Within r2SCAN+rVV10, the (100) facet of La$_4$N$_2$Se$_3$ (C2/c) (terminated by half a plane of Se over Se and La) is found to have an offset of occupied surface levels above the VB edge of 0.30 eV and a scalar surface stress ½ Tr f (positive if tensile) of 0.6 N/m.
Within r²SCAN, the (111) facet of calcium indium oxide CaIn$_5$O$_8$ (F-43m) (terminated by half a plane of In over In and 3 O) is found to have a work function Φ of 4.2 eV.